Computed values

Crystal, Case, Method, Remark, "Log10 of the equilibrium fractional coverage by the intact molecule, ignoring reactions (250 °C)"
"Si(100)-(2×1), with one H on each dimer atom, carrying the product of Si-H* + MoCp2H2 → Si-MoH2(C5H5)* + CpH", "H2 adsorbed, 1.18 nm² cell, gas at 10 Pa", transition-state theory on optB88-vdW//r2SCAN+rVV10, not checked against measurements; the precursor's own reaction is doubtful, -6.2
amorphous HfO2 with 6.7 OH/nm², "(dimethylamino)dimethyl(3,3,3-trifluoropropyl)silane adsorbed, 1.19 nm² cell, gas at 10 Pa", transition-state theory on HSE06-D3(BJ)//r2SCAN+rVV10, not checked against measurements; one patch of a glass that a learned potential made, -3.4
amorphous Al2O3 with 7.2 OH/nm², "bis(acetylacetonato)dioxomolybdenum adsorbed on a full inhibitor layer of bis(dimethylamino)dimethylsilane (bound by SiMe2(NMe2)2 + H* → SiC4H12N* + C2H7N; 1.8 per nm²), 1.11 nm² cell, gas at 10 Pa", transition-state theory on HSE06-D3(BJ)//r2SCAN+rVV10, not checked against measurements; crowded by its periodic images; one patch of a glass that a learned potential made; the slab has a lower form; with estimated vibrations, -7.0
"disordered RuO2 layer on Ru(0001), with 3.8 OH per nm² (a model of ruthenium's native oxide)", "dichlorobis(cyclopentadienyl)hafnium adsorbed, 1.57 nm² cell, gas at 10 Pa", transition-state theory on rev-vdW-DF2//r2SCAN+rVV10, not checked against measurements; includes a rearrangement of the surface; its electronic state is in doubt; one patch of a glass that a learned potential made, -3.4